DFT results

| compound | symmetry | system | theory | average nearest-neighbor distance [angstrom] | film thickness measured between the outermost atomic centers [angstrom] | shortest interatomic distance [angstrom] |
|---|---|---|---|---|---|---|
| HoVO4 | I41/amd | (100) surface, 7.1 Å film | PBEsol | 1.789 | 6.064 | 1.658 |